Calculated properties

According to RPBE, a (010)-oriented surface of LuNiGa2 in #63 (remark: on (010), next to Lu) has a RPBE activation energy for CO2* dissociation of 1.22 eV. According to RPBE, a (011)-oriented surface of ZrCuZn5 in #62 (remark: on (011), C next to Zn, O to Zr) has a RPBE activation energy for CO2* dissociation of 0.17 eV and an ETS for CO2 dissociation in RPBE of -0.46 eV. According to RPBE, the (0001) surface of CrNb4S8 in P63/mmc (remark: on (0001), next to Cr) has a RPBE activation energy for CO2* dissociation of 0.82 eV, an activation barrier Ea for dissociating gaseous CO2 on the surface, calculated with the RPBE functional of 0.531 eV, a final-state energy EFS for CO2 dissociation (adjacent fragments, RPBE) of -0.10 eV and an ETS for CO2 dissociation in RPBE of 0.53 eV. According to RPBE, the (001) surface of Y2AlGe in Amm2 (remark: on the first side of (001), next to Al and Y) has a RPBE activation energy for CO2* dissociation of 0.68 eV, a final-state energy EFS for CO2 dissociation (adjacent fragments, RPBE) of -2.21 eV and an ETS for CO2 dissociation in RPBE of -1.07 eV.